Calculated properties

Calculations on Al6NP2As3 in P3m1 with DFT-PBEsol yield a bulk modulus of 85 GPa.
Calculations on LiSbSe2 in R-3m, no. 166 with PET-OMat-S+D3(BJ) (machine-learned potential) yield a bulk modulus of 46 GPa.